DFT results

rev-vdW-DF2//r2SCAN+rVV10 predicts that Si(OEt)4 adsorbed on bare monoclinic HfO2(001) (coverage 0.95 per nm², reacted: split into SiC6H15O3 (on Hf and O) and C2H5O (on Hf), 1 Si-O bond opened) (remark: not checked against measurements; the surface is metastable, as it has a lower form; other products may be lower) has a reactive chemisorption energy, gas-phase reference (negative = exothermic) of -3.69 eV.
r2SCAN+rVV10 gives HBr on the bare surface of amorphous Al$_2$O$_3$ (coverage 0.90 per nm², reacted: split into Br (on Al) and H (on O), 1 Br-H bond opened) (remark: not checked against measurements; one small patch, and a learned potential made the glass; other products may be lower) a reactive chemisorption energy, gas-phase reference (negative = exothermic) of -2.39 eV.
HSE06-D3//r2SCAN+rVV10 gives HfCp(NMe2)3 adsorbed on bare β-Si3N4(0001) (coverage 0.67 per nm², reacted: split into HfC11H22N3 (on N and Si) and H (on N), 1 C-H bond opened) (remark: not checked against measurements; the surface is metastable, as it has a lower form; other products may be lower) a reactive chemisorption energy, gas-phase reference (negative = exothermic) of -6.70 eV.